Cu2O (P43212, no. 96)
functional: DFT-r2SCAN
energy relative to the Pn-3m structure: 143.4 meV/atom
density of states within about 0.4 eV of the Fermi level: 0.045 states/eV per atom